Calculated properties

Ge5C3 (Cm, monoclinic), +1% biaxial strain in the (001) plane / PET-OMat-S (machine-learned potential) / energy relative to the unstrained structure: 1.818 meV atom⁻¹ / avg. in-plane stress (+ = tension): 1.995 GPa
GaAl2N3 (P-3m1, trigonal) / r2SCAN meta-GGA / volume per atom: 9 Å^3/atom